Calculated properties

B2GP-PLYP-D3(BJ)//ωB97X-D3(BJ) run on the gas-phase dissociative electron attachment e⁻ + Co(NMe2)2 → Co(NMe2)⁻ + NMe2 (remark: not checked against measurements) finished: 0 K thermochemical threshold energy = 2.11 eV
r2SCAN+rVV10 run on bare NiSi(010), in the setting Pnma, whose b is the shortest axis, F atom (bonded to W, and to Si of the surface; F-W 2.13 Å, F-surface Si 1.83 Å) of intact adsorbed WF6, coverage 0.89 per nm² (remark: the thin slab distorts; the surface is metastable, as it has a lower form; partly dissociated, with a bond stretched by over 18%; at best metastable, as a reacted form is lower) finished: Δz above the uppermost heavy atom of the adsorbate-free surface = 1.6 angstrom
ωB97X-D3(BJ) run on gaseous HfPh(OMe)3⁺, doublet, rearranged, cation of: trimethoxo(phenyl)hafnium finished: zero-point vibrational energy = 5.865 eV
HSE06 on r2SCAN+rVV10 geometries run on unsupported (001) nanosheet comprising 6 cationic layers of t-Hf0.5Zr0.5O2 (P42/nmc), indexed on a 3.6 × 3.6 × 5.2 Å cell, Hf and Zr in alternate planes, with 2 × (O replaced by NH) on each face per 26 Å² cell (remark: not checked against measurements; it may have no barrier to the lower form; sensitive to the arrangement of H; only metastable) finished: magnitude of the vacuum-level offset between the two faces = 0.00 eV, ΔIP vs. bare film (bulk VBM reference, mean of both surfaces) = -1.84 eV
ωB97M-V//ωB97X-D3(BJ) run on gas-phase reaction Mo(O2CH)⁻ → Mo + O2CH⁻ (remark: not checked against measurements; a ground state's spin is unsure) finished: fragmentation energy at 0 K = 1.28 eV
PBEsol run on Ge2Ni3Sr (space group #194) (remark: not checked against measurements) finished: total Fermi surface area, summed over both spins = 24.0 Å⁻², average Fermi velocity = 6.02 ×10⁵ m/s, Fermi-level DOS per atom = 0.467 states/(eV atom)
transition-state theory on ωB97M-V//r2SCAN+rVV10 run on amorphous SiO2 film surface with an areal OH density of 4.1/nm², bis(ethylbenzene)molybdenum adsorbed on a full inhibitor layer of (dimethylamino)trimethylsilane (bound by SiMe3(NMe2) + H* → SiC3H9* + C2H7N; 2.8 per nm²), less one molecule per cell,, 1.45 nm² cell, gas at 10 Pa (remark: not checked against measurements; one patch of a glass that a learned potential made; the slab has a lower form; with estimated vibrations) finished: log₁₀ of the equilibrium fractional surface coverage of the undissociated molecule at 250 °C, reactions excluded = -5.9
r2SCAN-D4//ωB97X-D3(BJ) run on gas-phase dissociative ionization e⁻ + Al(iBu)Cl2 → Al(iBu)Cl + Cl⁺ + 2 e⁻ (remark: not checked against measurements) finished: 0 K thermochemical threshold energy = 18.04 eV
ωB97X-D3(BJ) run on gas-phase oxidative addition Pt(acac)2 + H2O → PtH(acac)2(OH), acac: acetylacetonate (remark: a species has a lower, rearranged form) finished: reaction entropy change ΔS at 298 K and a pressure of 1 bar = -134.2 J/(mol K), ΔZPE_rxn = 5.3 kJ mol⁻¹
CCSD(T)//PBE0-D3(BJ) run on the gas-phase reaction Ni(CO)3(py) → Ni(CO)3 + pyridine, py: pyridine finished: bond dissociation enthalpy, ΔH_298 = 91.5 kJ mol⁻¹
r2SCAN+rVV10 run on near-interface V_O in a HfO2/SiO2/Si(110) heterostructure, 1.2 Å into the amorphous SiO2 from interface 1, the upper (110) face of Si against SiO2, total charge 0, reaction: Si-Si + H2 → Si-H + H-Si (remark: one path at one site in one model; not checked against measurements) finished: activation barrier in the forward direction = 1.33 eV, reverse reaction barrier = 2.54 eV, EFS − EIS = -1.21 eV
HSE06-D3(BJ)//r2SCAN+rVV10 run on amorphous Ta2O5 with 4.7 OH per nm², reaction [C4H9S]* + HfCl4 → Cl* + [C4H9S]HfCl3 at a full inhibitor layer of butanethiol (bound by BuSH + OH* → C4H9S* + H2O; 3.1 per nm²), 1.27 nm² cell (remark: not checked against measurements; in the adsorbed product the ligand only bridges to the surface; one patch of a glass that a learned potential made; the slab has a lower form) finished: E(adsorbed products) − E(separated reactants) = -1.12 eV
RPBE ΔSCF on r2SCAN+rVV10 geometries run on pristine RuAl(110), Cl atom (bonded to W, and to Al and Ru of the surface) of intact adsorbed WOCl4, coverage 1.00 per nm² (remark: not checked against measurements; at best metastable, as a reacted form is lower) finished: Cl 2p3/2 core-electron binding energy shift (ΔCEBE) relative to Cl bound to W in an isolated WOCl4 molecule once the adsorbate-free substrate's work function is added = -2.74 eV
CCSD(T)//ωB97X-D3(BJ) run on the gas-phase ion-pair formation e⁻ + SO2Cl2 → SOCl2⁺ + O⁻ + e⁻ (remark: not checked against measurements) finished: 0 K thermochemical threshold energy = 13.37 eV
transition-state theory on PBEsol with r2SCAN+rVV10's prefactor run on Re/Re(0001), single adatom at an A-type step (remark: the same calculation in r2SCAN+rVV10 missed its lab check on barriers; the prefactor is assumed, and may be tenfold off) finished: push-out rate per path for descending the step at 25 °C = 0.51 s⁻¹, push-out rate per path for descending the step at 100 °C = 190 s⁻¹, push-out rate per path for descending the step at 250 °C = 150000 s⁻¹, push-out rate per path for descending the step at 400 °C = 6.5e+06 s⁻¹
r2SCAN+rVV10 run on 2-atom copper cluster on the (111) surface of platinum, lowest flat-lying form (remark: the program warned about an electronic state) finished: d_min(Cu-Cu) in the cluster = 2.54 angstrom, nearest-neighbor distance to a surface Pt atom = 2.46 angstrom, net Bader charge of the cluster = 0.62 e, sum of the Hirshfeld spin moments of the cluster atoms = 0.0 Bohr magnetons, adhesion energy of the cluster to the support, without cluster relaxation energy (positive = attractive) = 5.67 eV